DFT-r2SCAN run on NbTa₂Zr₆C₂N₇(011̄2) surface (space group R3̄m, rhombohedral) finished: surface energy = 2.07 J/m²
r2SCAN+rVV10 run on Nb₂CuBr₂F₁₂(011̄) surface (space group P1̄, triclinic) finished: surface energy = 0.16 J/m²
r2SCAN+rVV10 run on K₂AsSe₃(331̄) surface (space group C2/m, monoclinic) finished: surface energy = 0.28 J/m²
DFT-r2SCAN run on hcp iron(202̄1) surface (remark: perhaps lowered by a distortion) finished: surface energy = 1.81 J/m² [experiment: Fe (Im-3m): mean surface energy = 1.95 J/m²]
DFT-r2SCAN run on Mn4Pd2Cu2N (space group I4/mmm), (100) surface finished: surface energy = 1.49 J/m²
r2SCAN+rVV10 run on Bi₄In₃HgLi(111) surface (space group P4̄3m, cubic) finished: surface energy = 0.45 J/m²
r2SCAN+D4 run on As₂Se₃ (arsenic triselenide) (space group C2/m, monoclinic), (100) facet finished: surface energy = 0.19 J/m²
DFT-r2SCAN run on NbLi₂N₂F(011̄3) surface (space group P3̄m1, trigonal) finished: surface energy = 0.79 J/m²
DFT-r2SCAN run on Ni₂Mn(001) surface (space group I4/mmm, tetragonal) finished: surface energy = 2.42 J/m²
DFT-r2SCAN run on Nb₄RuBa₃LiO₁₅(010) surface (space group P1̄, triclinic) finished: surface energy = 0.88 J/m²
r2SCAN+U run on Cr₆La₆O₁₇(201) surface (space group C2, monoclinic) finished: surface energy = 1.51 J/m²
DFT-r2SCAN run on Fe₅LaP₃(112) surface (space group Cmcm, orthorhombic) finished: surface energy = 1.53 J/m²
DFT-r2SCAN run on Co2Pt (space group P-3m1), (10-12) surface finished: surface energy = 1.83 J/m²
DFT-PBEsol run on MnCrTiC(001) surface (space group P4/nmm, tetragonal) finished: surface energy = 2.37 J/m²
DFT-r2SCAN run on Ni₂Fe₄Y₉(001) surface (space group P1̄, triclinic) finished: surface energy = 1.01 J/m²
DFT-r2SCAN run on MnFe3Si4 (space group R3), (0001) surface finished: surface energy = 2.13 J/m²
DFT-r2SCAN run on VS (vanadium monosulfide) (space group P6₃/mmc, hexagonal), (213̄0) facet finished: surface energy = 1.43 J/m²
DFT-r2SCAN run on Al₃Co₂₀B₆(111) surface (space group Fm3̄m, cubic) finished: surface energy = 2.28 J/m²
DFT-r2SCAN run on Re₂WC₂(202̄3) surface (space group P6₃/mmc, hexagonal) finished: surface energy = 3.82 J/m²
DFT-r2SCAN run on GeTcO₄(010) surface (space group Pmn2₁, orthorhombic) finished: surface energy = 1.24 J/m²
DFT-r2SCAN run on Co₄Fe₄C(312) surface (space group I4/mmm, tetragonal) finished: surface energy = 2.40 J/m²
DFT-r2SCAN run on SnNbMn₂(210) surface (space group Fm3̄m, cubic) finished: surface energy = 1.50 J/m²
DFT-r2SCAN run on CdHgK₄AsP(101̄1) surface (space group R3m, rhombohedral) finished: surface energy = 0.20 J/m²
r2SCAN+U run on hexagonal InFeO₃(213̄0) surface finished: surface energy = 1.38 J/m²
r2SCAN+rVV10 run on LiIn₄GeBi₃(210) surface (space group P4̄3m, cubic) finished: surface energy = 0.60 J/m²
DFT-r2SCAN run on Ti7TaC8 (space group Fm-3m), (100) surface finished: surface energy = 1.75 J/m²
DFT-r2SCAN run on orthorhombic dicalcium silicide(011) surface (space group Pnma, orthorhombic) finished: surface energy = 0.80 J/m²
DFT-r2SCAN run on NiCoB(110) surface (space group P4/mbm, tetragonal) finished: surface energy = 2.78 J/m²
r2SCAN+rVV10 run on PH₄Br (phosphonium bromide) (space group P4/nmm, tetragonal), (201) facet finished: surface energy = 0.35 J/m²
DFT-r2SCAN run on B₂N₂Se(001) surface (space group P1, triclinic) finished: surface energy = 0.02 J/m²
DFT-r2SCAN run on Ti₄Fe₄La₈As₃N₁₂S(001) surface (space group P4mm, tetragonal) finished: surface energy = 1.24 J/m²
DFT-r2SCAN run on SnInNaO₄(011) surface (space group P2₁/c, monoclinic) finished: surface energy = 1.27 J/m²